{"compound": "2H-WS2", "space_group": "P63/mmc", "system": "N on S's site next to N on S's site, 2H polytype, at the measured lattice, charge 0, Cs symmetry, local vibrational mode: the 7th highest of 8, mostly of atoms other than the defect's N and N, in a phonon gap", "method": "r²SCAN", "remark": "its lab check passed, but had no case like this", "mode frequency (harmonic) [cm⁻¹]": 206}
{"compound": "amorphous InGaZnO4 with 6.9 OH per nm²", "system": "band of the O-H stretch of weakly hydrogen-bonded OH bonded to In and Zn (one mode per cell) at the reacting site after the step O-H* + O-SiH2(NEt2)* → (O)2SiH2* + HNEt2 (earlier: SiH2(NEt2)2 binds at O-H and loses NEt2 as HNEt2), 1.2 nm² cell", "method": "GGA-PBEsol", "remark": "such values missed their lab check in r2SCAN+rVV10; one small patch, and a learned potential made the glass; the product may have lower forms", "harmonic normal-mode frequency [cm⁻¹]": 3509}
{"compound": "hydrogen-terminated silicon (100)-(2×1) with one hydrogen atom at each end of every dimer", "system": "band of the skeletal bend at Mo bonded to three N and Si (mixed with the motion of the slab's own bonds; the lower in wavenumber of 2 such; one mode per cell) at the reacting site after the step Si-H* + Mo(NtBu)2(NMe2)2 → Si-Mo(NtBu)2(NMe2)* + HNMe2, 1.2 nm² cell", "method": "r2SCAN+rVV10", "remark": "the product may have lower forms; less sure, as it couples to atoms that were held", "harmonic normal-mode frequency [cm⁻¹]": 317, "harmonic frequency with H replaced by D [cm⁻¹]": 284}
{"compound": "molybdenite (molybdenum disulfide)", "space_group": "P63/mmc, no. 194", "system": "carbon-for-sulfur substitution next to a rhenium-for-molybdenum substitution (CS–ReMo), 2H polytype, at the measured lattice, charge -1, Cs symmetry, local vibrational mode: the highest of 3, mainly a stretch of Re-C", "method": "GGA-PBEsol", "mode frequency (harmonic) [cm⁻¹]": 632}
{"compound": "zinc-blende GaP", "space_group": "F-43m", "system": "S on P's site next to interstitial H, charge 0, C3v symmetry, local vibrational mode: the 2nd highest of 3 found about its light atoms, a bend or wag of H across its bond to Ga, 2-fold degenerate", "method": "PBEsol at r2SCAN's lattice", "harmonic vibrational frequency (64-site supercell, single k-point) [cm⁻¹]": 727}
{"compound": "bare bixbyite In2O3(111)", "system": "band of the antisymmetric In-O stretch of O bonded to Hf and three In (mixed with the In-O stretch of O bonded to Hf and two In; one mode per cell) at the reacting site after the step HfCl4 → HfCl3* + Cl*, 1.8 nm² cell", "method": "GGA-PBEsol", "remark": "such values missed their lab check in r2SCAN+rVV10; the product may have lower forms; less sure, as it couples to atoms that were held", "harmonic normal-mode frequency [cm⁻¹]": 447}
{"compound": "hydroxyl-terminated hexagonal La2O3(0001) with a surface OH density of 10.0 nm⁻²", "system": "band of the O-H stretch of weakly hydrogen-bonded OH bonded to three La (the higher in wavenumber of 2 such; one mode per cell) at the reacting site after the step O-HfCl3* + H2O → O-HfCl2(OH)* + HCl (earlier: HfCl4 binds at O-H and loses Cl as HCl), 1.2 nm² cell", "method": "GGA-PBEsol", "remark": "such values missed their lab check in r2SCAN+rVV10; one of several forms of this termination; the product may have lower forms", "harmonic normal-mode frequency [cm⁻¹]": 3614}
{"compound": "β-Si3N4(0001) with 6.0 NH2/nm² and 6.0 NH/nm²", "system": "band of the free N-H stretch of hydrogen-bonded NH2 bonded to Si (one mode per cell) at the reacting site after the step N-HfCl2(NH2)* + NH3 → N-HfCl(NH2)2* + HCl (earlier: HfCl4 binds at N-H and loses Cl as HCl, then NH3 replaces the grafted group's Cl with NH2, releasing HCl), 1.5 nm² cell", "method": "GGA-PBEsol", "remark": "such values missed their lab check in r2SCAN+rVV10; the product may have lower forms", "harmonic normal-mode frequency [cm⁻¹]": 3472}
{"compound": "wurtzite GaN", "space_group": "P63mc", "system": "Al on Ga's site next to a vacancy of Ga, charge -1, C1 symmetry, local vibrational mode: the highest of 5, mainly a stretch of N-Al", "method": "RPBE at r2SCAN's lattice", "mode frequency (harmonic) [cm⁻¹]": 799}
{"compound": "α-cristobalite SiO2(101) with 4.9 single silanols per nm²", "system": "band of the O-H stretch of weakly hydrogen-bonded OH bonded to Si (2 modes per cell) at the reacting site before the step O-HfCl3* + MeNH2 → O-HfCl2(NHMe)* + HCl (earlier: HfCl4 binds at O-H and loses Cl as HCl), 1.6 nm² cell", "method": "r2SCAN+rVV10", "remark": "such values missed their lab check in r2SCAN+rVV10", "intensity-weighted ⟨ν̃_harm⟩ [cm⁻¹]": 3780, "harmonic frequency with H replaced by D [cm⁻¹]": 2754}
{"compound": "Ir(111) with no preadsorbed species", "system": "band of the symmetric C-H stretch of CH3 bonded to C (one mode per cell) at the reacting site before the step Et* + H* → C2H6 (earlier: C2H6 dissociates at a bond to H), 1.0 nm² cell", "method": "GGA-PBEsol", "remark": "such values missed their lab check in r2SCAN+rVV10", "harmonic normal-mode frequency [cm⁻¹]": 2835}
{"compound": "Rh(111) with no preadsorbed species", "system": "gain peak (mostly the C-O stretch of CO bonded to Ni) in the infrared difference spectrum (after less before, reacting groups only, field normal to the surface, 20 cm-1 line width) of the step Ni(CO)4 → Ni(CO)3* + CO*, 1.0 nm² cell", "method": "r2SCAN+rVV10", "remark": "such values missed their lab check in r2SCAN+rVV10; the product may have lower forms", "harmonic normal-mode frequency [cm⁻¹]": 2151}
{"compound": "HZO (HfZrO4)", "space_group": "Pc, no. 7", "system": "magnesium-for-hafnium substitution next to a nitrogen-for-oxygen substitution (MgHf–NO), polar orthorhombic phase, Hf and Zr in alternate (001) planes, charge +2, at a 3-fold site of O, C1 symmetry, local vibrational mode: the 2nd highest of 2, an asymmetric O-N-O stretch", "method": "PBEsol at r2SCAN's lattice", "remark": "its lab check passed, but had no case like this", "mode frequency (harmonic) [cm⁻¹]": 939}
{"compound": "(111) surface of MgO, hydroxylated with 13.1 bridging OH per nm²", "system": "band of the rock of CH3 bonded to N (mixed with the antisymmetric N-C stretch of CH3 bonded to N; the 3rd highest in wavenumber of 3 such; 6 modes per cell) at the reacting site after the step O-H* + Hf(NMe2)4 → O-Hf(NMe2)3* + HNMe2, 0.9 nm² cell", "method": "GGA-PBEsol", "remark": "such values missed their lab check in r2SCAN+rVV10; the product may have lower forms", "intensity-weighted ⟨ν̃_harm⟩ [cm⁻¹]": 1038}
{"compound": "2H-tungsten diselenide", "space_group": "P63/mmc, no. 194", "system": "oxygen-for-selenium substitution next to a tantalum-for-tungsten substitution (OSe–TaW), 2H polytype, at the measured lattice, charge -1, Cs symmetry, local vibrational mode: the 3rd highest of 4", "method": "HSE", "mode frequency (harmonic) [cm⁻¹]": 492}
{"compound": "zinc-blende indium phosphide", "system": "antisite phosphorus on the indium sublattice next to antisite phosphorus on the indium sublattice (PIn–PIn), charge 0, C1 symmetry, local vibrational mode: the 8th highest of 15 found about its light atoms, mostly of atoms other than the defect's P and P, in a phonon gap", "method": "r²SCAN", "remark": "its lab check passed, but had no case like this; further local modes may be missing", "mode frequency (harmonic) [cm⁻¹]": 268}